Calculated properties

## Ti6C3O2 (C2/m)
MACE-MPA-0 (machine-learned potential) results
E_form: -1.58 eV per atom

## ordered In0.75Ga0.25Se0.75S0.25 (Pmc21), two-dimensional (2D) nanosheet, 1 monolayer
r2SCAN+D3(BJ) results
E_form: -0.62 eV per atom

## ordered Ta1.5Nb2.5N3 (Amm2)
PET-OMat-S (machine-learned potential) results
E_form: -0.96 eV per atom

## lanthanum tin iodide La2SnI2 (P-3m1)
LAK results
remark: doubtful: it includes the strain energy of another functional's geometry
E_form: -1.47 eV per atom

## cesium scandium cadmium bromide CsScCdBr6 (P312)
PET-MAD-S 1.6 (machine-learned potential) results
E_form: -1.82 eV per atom

## RuRh5Al6 intermetallic (Immm)
DFT (PBEsol) results
E_form: -1.05 eV per atom

## Ta3Mn3Co3Al2Ga (Imm2)
RPA@r2SCAN results
E_form: -0.34 eV per atom

## NbPd2 (Immm)
HSE06 hybrid DFT results
remark: doubtful: it includes the strain energy of another functional's geometry
E_form: -0.54 eV per atom

## Ga2SiS (I-42d)
BEEF-vdW results
remark: doubtful: it includes the strain energy of another functional's geometry
E_form: -0.29 eV per atom

## Fe4Co4PtNi intermetallic (Amm2)
HSE06 hybrid DFT results
remark: doubtful: it includes the strain energy of another functional's geometry
E_form: -0.15 eV per atom

## LaScPd2Ga2 intermetallic (P-3m1)
vdW-DF results
remark: doubtful: it includes the strain energy of another functional's geometry
E_form: -0.80 eV per atom

## Hf3Zr3CoIn2 intermetallic (P-62m)
DFT-LDA results
remark: doubtful: it includes the strain energy of another functional's geometry
E_form: -0.26 eV per atom

## Pt3TiNi2Al9 intermetallic (R3)
WC results
remark: doubtful: it includes the strain energy of another functional's geometry
E_form: -0.63 eV per atom

## Fe4RhPd4 intermetallic (I4/mmm)
DFT (PBEsol) results
E_form: 0.02 eV per atom

## Mg3Pt7 intermetallic (C2/m)
DFT (PBEsol) results
E_form: -0.60 eV per atom

## iridium platinum boride IrPt2B2 (C2/m)
vdW-DF results
remark: doubtful: it includes the strain energy of another functional's geometry
E_form: -0.14 eV per atom

## NiCu6Ru2 intermetallic (Immm)
DFT (PBEsol) results
E_form: 0.24 eV per atom

## Hf5MoRu4 intermetallic (P4/mmm)
r2SCAN+SOC results
remark: doubtful: it includes the strain energy of another functional's geometry
E_form: -0.70 eV per atom

## PbCd5Sn4Se2Te8 (Amm2)
r2SCAN meta-GGA results
E_form: -0.37 eV per atom

## scandium palladium aluminum silicide Sc3Pd2Al3Si (P-62m)
WC results
remark: doubtful: it includes the strain energy of another functional's geometry
E_form: -0.77 eV per atom

## ordered Sc2Si0.5Ge1.5O7 (R-3m)
DFT (PBEsol) results
E_form: -2.82 eV per atom

## InLaMgSiO6 (I-4)
r2SCAN meta-GGA results
E_form: -2.85 eV per atom

## Ga3ZnPd2Ir4Fe2Ti4 (Fmm2)
BLYP results
remark: doubtful: it includes the strain energy of another functional's geometry
E_form: -0.57 eV per atom

## Sr6SSe3Te2 (C2/m)
HSE06 hybrid DFT results
E_form: -2.14 eV per atom